Relaxed structures from a DFT study of the gas-phase protolysis HfCl4 + CH3SH → Hf(CH3S)Cl3 + HCl

They can include metastable forms and fragments. Learned potentials proposed many of the starting structures.

The reactants' complex (1 C, 4 Cl, 4 H, 1 Hf and 1 S atoms, singlet), relaxed in ωB97X-D3(BJ):
11
pbc="F F F"
Hf 1.352 -0.869 0.763
Cl 2.104 0.761 2.276
Cl -0.573 -2.145 1.213
Cl 2.975 -2.507 1.132
Cl 1.758 -0.408 -1.5
C -1.618 0.598 -0.898
H -2.174 -0.302 -0.604
H -2.323 1.405 -1.133
H -0.978 0.369 -1.759
S -0.621 1.055 0.533
H 0.098 2.043 -0.024
